Calculated properties

Within PET-MAD-S 1.6 (machine-learned potential), Cu3In (P-3m1) is found to have an E_form of 0.2 eV/atom.
WSi4C5 (R3m) was studied in PET-OMat-S (machine-learned potential), where its E_form equals 0.0 eV/atom.
LaLuO6Sc2 (R32) was studied in PBE, where its E_form equals -3.5 eV/atom.
CeNO4 (I4_1/amd) was studied in SevenNet-l3i5 (machine-learned potential), where its E_form equals -1.4 eV/atom.
Within PBEsol, Cd3ZnSe4 (P3m1) is found to have an E_form of -0.6 eV/atom.
Within r²SCAN+SOC, Tl2Cd2Cl3I3 (P-4m2) (remark: doubtful: it includes the strain energy of another functional's geometry) is found to have an E_form of -1.0 eV/atom.
Within rev-vdW-DF2, Mo2Te8TiW (P3m1) is found to have an E_form of -0.3 eV/atom.
Within LAK, MgMoO4 (Cmcm) (remark: doubtful: it includes the strain energy of another functional's geometry) is found to have an E_form of -2.6 eV/atom. Experimentally, MgMoO4 (C2/m) has a formation enthalpy of -329.9 kcal/mol (298 K).
AuIn2Sb3 (P-3m1) was studied in r²SCAN, where its E_form equals 0.0 eV/atom.
Ga3Y (Pm-3m) was studied in PBEsol, where its E_form equals -0.6 eV/atom.
Ti8Si7Ge (P2/m) was studied in PET-OMAD-S (machine-learned potential) (remark: doubtful), where its E_form equals -0.6 eV/atom.
ordered In0.125Al0.875N (Cm) was studied in LDA (remark: doubtful: it includes the strain energy of another functional's geometry), where its E_form equals -1.5 eV/atom.